DFT results

1. TaPd2Cu [I4/mmm]: r²SCAN enthalpy of formation -0.32 eV per atom
2. LaWO4F [C2/m]: r²SCAN enthalpy of formation -3.14 eV per atom
3. MgPt5Sb [P4/mmm]: r²SCAN enthalpy of formation -0.54 eV per atom
4. MgC20N2F28 [P-1]: r²SCAN+rVV10 enthalpy of formation -1.22 eV per atom
5. C5H5F3N2O3 [P2_1/c]: r²SCAN+rVV10 enthalpy of formation -0.86 eV per atom
6. BaSrCaMoO6 [F-43m]: r²SCAN enthalpy of formation -2.90 eV per atom
7. Ba7TiN6 [Pbcn]: r²SCAN enthalpy of formation -0.88 eV per atom
8. La3CuO2S3 [Pnma]: r²SCAN enthalpy of formation -2.69 eV per atom
9. TlGdSiSe4 [P2_1]: r²SCAN+rVV10 enthalpy of formation -1.15 eV per atom
10. Cs3CaPb2Cl9 [P-3m1]: r²SCAN+rVV10 enthalpy of formation -2.10 eV per atom
11. Cs2USb2S6 [C2/m]: r²SCAN+rVV10 enthalpy of formation -1.00 eV per atom
12. Na4CrIr3S8 [R-3m]: r²SCAN enthalpy of formation -0.94 eV per atom
13. BaSrCaFeO6 [F-43m]: r²SCAN+U enthalpy of formation -2.34 eV per atom
14. Hf3Ti [P63/mmc]: r²SCAN enthalpy of formation 0.03 eV per atom
15. LaCu2Au4 [I4/mmm]: r²SCAN enthalpy of formation -0.41 eV per atom
16. CuMnIO6 [P4_2nm]: r²SCAN enthalpy of formation -0.86 eV per atom